We ran WC on In3C2 [R-3m] and found that its D(E) averaged from about 0.2 eV below to about 0.2 eV above E_F is 0.476 states/eV per atom.
When La2InAl [Fm-3m] is calculated with LDA, the D(E) averaged from about 0.2 eV below to about 0.2 eV above E_F is 0.525 states/eV per atom and the average v_F is 3.491 10⁵ m/s.
When rhombohedral AlZn [R-3m, No. 166] is calculated with r²SCAN+D3(BJ)-ATM, the D(E) averaged from about 0.2 eV below to about 0.2 eV above E_F is 0.306 states/eV per atom.
We ran PBEsol on hexagonal Ag2Au3In [P-6m2, No. 187] (shear strain of +1.5% between the [11-20] and [0001] directions) and found that its D(E) averaged from about 0.2 eV below to about 0.2 eV above E_F is 0.280 states/eV per atom, its energy difference ΔE with respect to the unstrained lattice is 0.529 meV per atom and its shearing stress is 0.579 GPa.
When Ag3Sb [Pmmn] is calculated with HSE12, the D(E) averaged from about 0.2 eV below to about 0.2 eV above E_F is 0.111 states/eV per atom.
When trigonal C4SiTiW2 [P3m1, No. 156] (-1% (0001) biaxial strain) is calculated with HSE06, the D(E) averaged from about 0.2 eV below to about 0.2 eV above E_F is 0.346 states/eV per atom, the energy difference ΔE with respect to the unstrained lattice is 2.783 meV per atom and the average in-plane stress (σ_xx + σ_yy)/2 (tensile > 0) is -3.715 GPa.
We ran optB88-vdW on trigonal In3Pd2 [P-3m1, No. 164] (-1.2% uniaxial deformation along [0001]) and found that its D(E) averaged from about 0.2 eV below to about 0.2 eV above E_F is 0.328 states/eV per atom, its energy difference ΔE with respect to the unstrained lattice is 1.003 meV per atom and its σ_uniaxial (tensile > 0) is -1.290 GPa.
When C15 TaV2 [Fd-3m, No. 227] (-3% uniaxial deformation along [110]) is calculated with mBEEF, the D(E) averaged from about 0.2 eV below to about 0.2 eV above E_F is 1.325 states/eV per atom, the energy difference ΔE with respect to the unstrained lattice is 3.753 meV per atom and the σ_uniaxial (tensile > 0) is -3.676 GPa.